DFT results

InGaZnO₄ (amorphous, low density, 5.53 g/cm³), In atom (neighbours O at 2.07, 2.13, 2.14, 2.24 and 2.27 Å; nearest metal Ga at 3.02 Å; 7.21 Å from the defect) at an O vacancy holding one H (charge 0; as H on metal; the missing O was bonded to 1 In and 2 Ga; nearest metals Ga at 1.7 Å, In at 2.3 Å, Ga at 2.5 Å, Ga at 3.5 Å and Zn at 3.6 Å) by LAK on r2SCAN geometries (remark: a learned potential made the glass; it may ionize in a larger cell; this form is never the stable one in HSE06) => net s spin on the atom (in its PAW sphere) 0.005 electrons, net p spin on the atom (in its PAW sphere) 0.001 electrons, net d spin on the atom (in its PAW sphere) 0.000 electrons